At the a learned potential level, InHgPd$_3$Mg in P3m1 (pair: Hg In) shows a minimum energy cost of exchanging two atoms (MLIP) of 0.04 eV and a MLIP energy difference (most favourable other ordered configuration in a small cell minus this one) of 1 meV atom⁻¹.